DFT results

B2GP-PLYP-D3(BJ)//ωB97X-D3(BJ) gives the gas-phase ion-pair formation e⁻ + GaMe(NCO) → GaMe⁺ + NCO⁻ + e⁻ (remark: not checked against measurements) a thermochemical threshold energy at 0 K of 7.20 eV. B2GP-PLYP-D3(BJ)//ωB97X-D3(BJ) predicts that the loss of H⁻ from InH2Cl on gas-phase electron attachment to leave neutral InHCl (remark: not checked against measurements) has a thermochemical threshold energy at 0 K of 2.31 eV. ωB97M-V//ωB97X-D3(BJ) predicts that the H-loss channel forming NO2⁻ in DEA to gaseous HONO (parent molecule: nitrous acid) (remark: not checked against measurements) has a thermochemical threshold energy at 0 K of 1.08 eV. r²SCAN-D4//ωB97X-D3(BJ) predicts that the gas-phase ion-pair formation e⁻ + Sc(MeCp)3 → Sc(MeCp)2⁺ + MeCp⁻ + e⁻ (remark: not checked against measurements) has a thermochemical threshold energy at 0 K of 6.35 eV. B2GP-PLYP-D3(BJ)//ωB97X-D3(BJ) gives e + CrOCl4 → Cl + CrOCl3+ + 2e (dissociative ionization, gas phase) (remark: not checked against measurements; the double hybrid and the other functionals disagree) a thermochemical threshold energy at 0 K of 8.70 eV. B2GP-PLYP-D3(BJ)//ωB97X-D3(BJ) predicts that e + SOBr → O + SBr+ + 2e (dissociative ionization, gas phase) (remark: not checked against measurements) has a thermochemical threshold energy at 0 K of 13.87 eV. r²SCAN-D4//ωB97X-D3(BJ) predicts that dissociative electron capture by IrO yielding Ir⁻ + O in the gas phase (remark: not checked against measurements; a ground state's spin is unsure) has a thermochemical threshold energy at 0 K of 3.35 eV. r²SCAN-D4//ωB97X-D3(BJ) predicts that the gas-phase dissociative electron attachment e⁻ + Hf(OMe)4(PH3) → Hf(OMe)4⁻ + PH3 (remark: not checked against measurements) has a thermochemical threshold energy at 0 K of 0.72 eV. r²SCAN-D4//ωB97X-D3(BJ) predicts that the gas-phase EI fragmentation pathway CH3CO + e⁻ → [CO]⁺ + CH3 + 2e⁻ (parent molecule: acetyl radical) (remark: not checked against measurements) has a thermochemical threshold energy at 0 K of 14.49 eV. PBE0-D3(BJ)//ωB97X-D3(BJ) predicts that the gas-phase dissociative electron attachment e⁻ + Ta(NtBu)(NEt2)2 → Ta(NEt2)2 + NtBu⁻ (remark: not checked against measurements) has a thermochemical threshold energy at 0 K of 5.67 eV. ωB97M-V//ωB97X-D3(BJ) gives the gas-phase dissociative electron attachment e⁻ + GeMe3(OtBu) → GeMe3 + OtBu⁻ (remark: not checked against measurements) a thermochemical threshold energy at 0 K of 2.24 eV. PBE0-D3(BJ)//ωB97X-D3(BJ) predicts that the polar dissociation of an isolated WCl5(SH) molecule to WCl5⁺ and SH⁻ by electron impact (remark: not checked against measurements) has a thermochemical threshold energy at 0 K of 7.80 eV. ωB97M-V//ωB97X-D3(BJ) predicts that the gas-phase ion-pair formation e⁻ + Ta(NEt)Br3 → Ta(NEt)Br2⁺ + Br⁻ + e⁻ (remark: not checked against measurements) has a thermochemical threshold energy at 0 K of 8.59 eV. r²SCAN-D4//ωB97X-D3(BJ) predicts that the loss of H⁻ from InH3(PH3) on gas-phase electron attachment to leave neutral InH2(PH3) (remark: not checked against measurements) has a thermochemical threshold energy at 0 K of 2.29 eV. ωB97M-V//ωB97X-D3(BJ) gives the gas-phase dissociative electron attachment e⁻ + SiHFCl → SiHF⁻ + Cl (remark: not checked against measurements) a thermochemical threshold energy at 0 K of 2.65 eV. r²SCAN-D4//ωB97X-D3(BJ) gives the gas-phase dissociative electron attachment e⁻ + ZnMe(OMe) → ZnMe + OCH3⁻ (remark: not checked against measurements) a thermochemical threshold energy at 0 K of 2.13 eV. ωB97M-V//ωB97X-D3(BJ) predicts that the gas-phase dissociative ionization e⁻ + GaCl(NMe2) → Ga(NMe2) + Cl⁺ + 2 e⁻ (remark: not checked against measurements) has a thermochemical threshold energy at 0 K of 15.41 eV. CCSD(T)//ωB97X-D3(BJ) gives the gas-phase ion-pair formation e⁻ + SnH2Me → SnHMe⁺ (rearranged) + H⁻ + e⁻ (remark: not checked against measurements) a thermochemical threshold energy at 0 K of 8.48 eV. B2GP-PLYP-D3(BJ)//ωB97X-D3(BJ) predicts that the gas-phase ion-pair formation e⁻ + Zr(NMe2)2(OH) → Zr(NMe2)(OH)⁺ + NMe2⁻ + e⁻ (remark: not checked against measurements) has a thermochemical threshold energy at 0 K of 9.19 eV. B2GP-PLYP-D3(BJ)//ωB97X-D3(BJ) gives the gas-phase ion-pair formation e⁻ + CoMe(CO)4 → CoMe(CO)3⁻ + CO⁺ + e⁻ (remark: not checked against measurements; the double hybrid and the other functionals disagree; spin-contaminated) a thermochemical threshold energy at 0 K of 15.40 eV. r²SCAN-D4//ωB97X-D3(BJ) gives the gas-phase dissociative ionization e⁻ + CHF=CH → CHF + CH⁺ + 2 e⁻ (parent molecule: 2-fluorovinyl radical) (remark: not checked against measurements) a thermochemical threshold energy at 0 K of 17.72 eV. PBE0-D3(BJ)//ωB97X-D3(BJ) gives the gas-phase dissociative electron attachment e⁻ + Hacac → CH3C(CH)OH⁻ + CH3CO (parent molecule: acetylacetone (enol)) (remark: not checked against measurements) a thermochemical threshold energy at 0 K of 3.74 eV. r²SCAN-D4//ωB97X-D3(BJ) gives the gas-phase ion-pair formation e⁻ + Si(OMe)(OEt) → Si(OMe)⁺ + OEt⁻ + e⁻ (remark: not checked against measurements) a thermochemical threshold energy at 0 K of 9.37 eV. PBE0-D3(BJ)//ωB97X-D3(BJ) gives the gas-phase dissociative electron attachment e⁻ + SiH3(NEt2) → SiH3⁻ + NEt2 (remark: not checked against measurements) a thermochemical threshold energy at 0 K of 2.23 eV.